{"compound": "Cu2GeSe3TeZn", "space_group": "P1", "method": "HSE06 hybrid DFT", "hole effective mass (harmonic mean over directions) [m₀]": 0.265, "excess enthalpy over a mechanical mixture of I-4 Cu2ZnGeTe4 and I-4 Cu2ZnGeSe4 [meV/atom]": 12.21}